[r²SCAN] intermetallic CuAu3Ga (P-1): electrons per atom (filled shells, Cu 3d) = 9.8, band centre from the Fermi level (filled shells, Cu 3d) = -2.72 eV, electrons per atom (filled shells, Au 5d) = 9.7, band centre from the Fermi level (filled shells, Au 5d) = -4.93 eV, electrons per atom (filled shells, Ga 4s) = 1.4, band centre from the Fermi level (filled shells, Ga 4s) = -7.18 eV
[r²SCAN] intermetallic Mg2GaSn2 (Cmc21): permittivity at 633 nm (ε1) = -32, permittivity at 633 nm (ε2) = 32
[r²SCAN] iridium palladium phosphide (IrPdP) (P4/nmm): unscreened plasma energy of free electrons = 3.01 eV, lowest plasmon = 21.32 eV, sunlight absorbed by an opaque piece = 50 %, daylight through a 10 nm film = 27 %, width of hyperbolic range = 0.00 eV, mean interband ε2 from 800 to 2500 nm = 20
[r²SCAN] strontium palladium gallium silicide (Sr2Pd4GaSi3) (P-4m2): electrons per atom (filled shells, Si 3p) = 3.0, band centre from the Fermi level (filled shells, Si 3p) = -3.07 eV
[r²SCAN] Sc3Mg2Cu2 (Cmmm): absorption of a small sphere in water (400 to 700 nm) = 26 μm²/μm³, absorption of a small sphere in water (700 to 1350 nm) = 5.8 μm²/μm³
[r²SCAN] Hf2CTe (P63/mmc): states at the Fermi level = 0.18 per eV per atom
[r²SCAN] ordered Ba0.8Ca0.2H2 (R-3m): electron density of states mass = 1.2 m_e, effective density of conduction states at 300 K = 3.5e+19 per cm³, distance to the next conduction band = 0.28 eV, hole mass = 0.75 m_e, hole density of states mass = 0.70 m_e, effective density of valence states at 300 K = 1.5e+19 per cm³
[r2SCAN+rVV10] francium rubidium gold phosphide (FrRbAu4P2) (I-4m2): mean Bader charge (Fr) = 0.81 e, mean Bader charge (Rb) = 0.84 e, mean Bader charge (Au) = -0.34 e, mean Bader charge (P) = -0.16 e